DFT results

Calculations on the initial uptake of tetrakis(dimethylamido)hafnium after the inhibitor aniline (100 Pa; a layer with a one-molecule gap in each cell wherever it stays) on bare W(110) versus methylated amorphous SiO₂ (SiOCH model) with 2.8 Si-CH₃ per nm² and 1.4 OH per nm² (gas-phase precursor at a pressure of 10 Pa) with transition-state theory on rev-vdW-DF2//r2SCAN+rVV10 (no better than guessing on published processes) (remark: this method missed its lab check on sticking probabilities; first steps on ideal surfaces, not a film's selectivity; one patch of a glass that a learned potential made; the slab may have a lower form; this approach missed its lab check on selectivity; uptake on SiOCH is rough; uptake on W(110) may be too high) yield a log10 uptake rate on W(110) minus log10 uptake rate on SiOCH at 150 °C of 0.0, a log10 uptake rate on W(110) minus log10 uptake rate on SiOCH at 250 °C of 0.0 and a log10 uptake rate on W(110) minus log10 uptake rate on SiOCH at 350 °C of 0.0.